Computed values

compound; space group; theory; remark; magnetization M [μB per atom]
Ag2InGaO4; P-3m1; r2SCAN; -; 0.00
Cs3GaO3; P21/c; r2SCAN; -; 0.00
Ta₂Nb₄GaAl₃; Immm, #71; r²SCAN+rVV10; -; 0.00
Mg₁₃ZnSe₁₄; P3m1, #156; r²SCAN+rVV10; -; 0.00
Tl₄TiSnO₆; P1̄, #2; r²SCAN+U; -; 0.00
Ba₂Al₆SnTe₁₂; P4/n, #85; r2SCAN; -; 0.00
Cu2WTe4; I-42m; r²SCAN+rVV10; -; 0.00
defect chalcopyrite mercury gallium sulfide; -; r²SCAN+rVV10; -; 0.00
Zr₂Ta₂O₉; Pm, #6; HSE06; -; 0.00
BaRu₂O₆; P3̄1m, #162; r2SCAN; -; 0.00
Ag₂Sc₄O₇; P6₃/mmc, #194; r²SCAN+rVV10; -; 0.00
CaNbPd₆; Fm3̄m, #225; r2SCAN; -; 0.00
Mg₈Cu₂AgIn₃; P4/mmm, #123; r2SCAN; -; 0.00
CaPt₃O₇; R3̄, #148; r2SCAN; -; 0.00
Ti2RuO6; P42/mnm; r²SCAN+U; -; 0.00
LuYCo₄; P3̄m1, #164; r2SCAN; -; 0.85
Be2SiS4; P21; r²SCAN+rVV10; -; 0.00
MgTi₄N₅; I4/m, #87; PBEsol; -; 0.00
CaPrSiBr; R3m, #160; r²SCAN+rVV10; 4f moments left out; 0.00
LiB₄; Immm, #71; r2SCAN; -; 0.00
Cs₄Te₃SeS₂; Pm, #6; r²SCAN+rVV10; -; 0.00
MgNi3O4; Pm-3m; r2SCAN; -; 0.00
InSnGeAs; R3m, #160; r²SCAN+rVV10; -; 0.00
B₄O₅N₃H₇; P2₁, #4; HSE06+D3; -; 0.00
Rb₂HfO₃; Cmcm, #63; r²SCAN0; -; 0.00
Cu₃ZnO₄; P4̄3n, #218; r²SCAN+U; -; 0.00
Ba₃ZnTa₂O₉ (barium zinc tantalum oxide); P3̄m1, #164; r2SCAN; -; 0.00
Al₂Si₂O₇; C2/m, #12; HSE06; -; 0.00
PaTe₃; P2₁/m, #11; vdW-DF3-opt2; -; 0.00
LaTiN₂; Pnma, #62; PBEsol; -; 0.00
Zr2N2Te; P63/mmc; HSE06; -; 0.00
V2O4F; C2/m; r²SCAN+U+rVV10; -; 0.00